We ran r2SCAN+rVV10 on the (010) surface of Hf2LaF11 in Ibam and found that its ionization potential (IP) is 10.3 eV.

When the (10-1) surface of Sr2SiS4 in P2_1/m is calculated with r2SCAN+rVV10, the ionization potential (IP) is 4.7 eV.

We ran r2SCAN+rVV10 on the (100) surface of Bi2BaO4 in C2/m and found that its ionization potential (IP) is 4.9 eV.

We ran r2SCAN+U on the (10-2) surface of Li2NiMnP2O8 in P2_1/m and found that its ionization potential (IP) is 5.7 eV.